r²SCAN run on CaPtH₆ [P6₃mc, #186] finished: formation energy = -0.47 eV per atom